DFT results

Cs2SnPbSb2 (Pm) was studied in HSEsol, where its energy of mixing from CsSnSb and CsPbSb in the P3m1 structure equals 1.044 meV/atom.